DFT results

Ca1 Ga3 Mg1 in No. 119 by PET-OMat-S (machine-learned potential) → atomic volume 21.3 Å3/atom
Ag2 Br6 Pb1 Sn1 in No. 8, -1% (001) biaxial strain by HSE06 → computed bandgap 3.49 eV
Ca2InGaN2 in P4mm by PET-OMat-S (machine-learned potential) → ΔE<sub>f</sub> -0.66 eV per atom
AlSb in P63/mmc, -1% biaxial strain in the (0001) plane by r2SCAN → N(E) within ~0.2 eV of E<sub>F</sub> 0.323 states/eV per atom, Fermi velocity averaged over the Fermi surface 7.866 10⁵ m/s, half-trace of the in-plane stress tensor (compression negative) -0.920 GPa